{"formula": "zinc-blende ZnS", "sg": "F-43m", "case": "at 5 GPa", "xc": "revPBE+D3(BJ)", "electron effective mass m* [m₀]": 0.19, "measured": "ZnS (zincblende, F-43m) at ambient pressure: electron mass = 0.3 m_e (298 K)"}
{"formula": "gallium phosphide", "case": "at 1.5 GPa", "xc": "GGA-PBEsol", "electron effective mass m* [m₀]": 0.32, "measured": "GaP (F-43m) at ambient pressure: electron mass = 0.35 m_e (298 K)"}